Q: What does r2SCAN ΔSCF on r2SCAN+rVV10 geometries give for a surface Zr atom (bonded to 7 O, and to F of the adsorbate; 1.6 Å below the adsorbate-free surface's top heavy atom) beside intact adsorbed WF6 on hydroxyl-covered monoclinic ZrO2(-111) with a bridging OH density of 4.5 × 10¹⁴ cm⁻² (adsorbate coverage of 0.75 per nm²) (remark: its lab check passed, but had no case like this; a bond of the surface opens; less sure for a transition metal in a compound)?
A: The Zr 3d5/2 binding energy shift relative to the substrate peak is 0.47 eV, the Zr 3d5/2 BE shift from the substrate line (initial-state part only) is 0.36 eV and the core-hole screening contribution to the Zr 3d5/2 BE shift relative to the substrate signal is 0.11 eV.